crystal, system, functional, remark, result
the reaction RhCl(CO)2* + AlH2* → Rh(CO)2* + AlH2Cl* on Rh(111), -, harmonic transition-state theory on optB88-vdW//rev-vdW-DF2, "the same calculation in rev-vdW-DF2 missed its lab check on barriers; a bond is so stretched that an adsorbate may be little more than its pieces; a ligand is bound by another atom than usual; the barrier may be far too high, as the path may not begin at the reactant's lowest pose; only an estimate, as no saddle converged; further bonds break past the saddle", base-10 logarithm of the per-site reverse rate constant in s⁻¹ at 300 °C and unit coverages 1.2
"Si3H8_ad → SiH3SiH2_ad + SiH3_ad on F-precovered Mo3Si(110) (Si-term., 14.8 F_ad/nm²)", 1.35 nm² cell, harmonic transition-state theory on optB88-vdW//rev-vdW-DF2, "the same calculation in rev-vdW-DF2 missed its lab check on clean surfaces' barriers; the surface itself rearranges; the layer rearranges into a higher form than its reference, and a lower one may exist; the layer rearranges into a lower form than its reference; the layer has a lower arrangement that the search missed; counts from the reactant's rearranged layer; the top may be too high, as its layer is in a higher form than the reactant's; may include a further rebuilding of the surface; the barrier may be too low, as DFT didn't follow the whole path; an earlier saddle may be higher", base-10 logarithm of the per-site reverse rate constant in s⁻¹ at 300 °C and unit coverages -14.3
Si2H6* + F* → SiH3SiH2* + HF* on Mo(321) (10.8 F/nm² precoverage), 1.11 nm² cell, harmonic transition-state theory on RPBE//rev-vdW-DF2, "an adsorbed state may be short-lived; the barrier may be far too high, as the path may not begin at the reactant's lowest pose", base-10 logarithm of the per-site reverse rate constant in s⁻¹ at 300 °C and unit coverages -1.3
C2H6(ads) → 2 CH3(ads) on RuAl(110) with Al/Ru termination, -, harmonic transition-state theory on RPBE//rev-vdW-DF2, "only an estimate, as no saddle converged", base-10 logarithm of the per-site reverse rate constant in s⁻¹ at 300 °C and unit coverages -4.4; log10 of the reaction probability per gas-surface collision at 300 °C -25.7